We ran r²SCAN and r²SCAN+rVV10 on Sr4SnSe5 (I4) and found that its clamped-ion dielectric permittivity ε(∞) is 6.06, its ionic permittivity is 12.6, its real part of the refractive index is 2.46, its optical birefringence is 0.122, its sub-bandgap reflectance is 0.178 and its α_el is 45.0 Å³ per formula unit.
When MAX-phase Zr2InN is calculated with r2SCAN, the u_rms,∥c(Zr, 298 K) is 0.057 Å, the u_rms,⊥c(Zr, 298 K) is 0.059 Å, the u_rms,∥c(In, 298 K) is 0.063 Å, the u_rms,⊥c(In, 298 K) is 0.096 Å, the u_rms,∥c(N, 298 K) is 0.072 Å and the u_rms,⊥c(N, 298 K) is 0.065 Å.
We ran r2SCAN on triclinic IrSi3As2 (P1) and found that its maximum longitudinal piezoelectric modulus e is 0.23 C/m2, its maximum longitudinal piezoelectric coefficient d_33* is 0.8 pC/N, its largest piezoelectric shear constant d is 1.3 pC/N, its magnitude of the hydrostatic piezoelectric coefficient d_h is 0.6 pC/N, its maximum longitudinal piezoelectric voltage coefficient g_33* is 4.9 mV m/N and its square of the maximum thickness-mode electromechanical coupling factor is 0.1 %.
When monoclinic Cs2S2O8 (P2_1/c) is calculated with r2SCAN, the phonon free energy F_ph(50 K) is 81 meV atom⁻¹, the phonon free energy F_ph(100 K) is 76 meV atom⁻¹, the phonon free energy F_ph(200 K) is 59 meV atom⁻¹, the phonon free energy F_ph(298 K) is 35 meV atom⁻¹, the phonon free energy F_ph(600 K) is -71 meV atom⁻¹ and the phonon free energy F_ph(1000 K) is -264 meV atom⁻¹.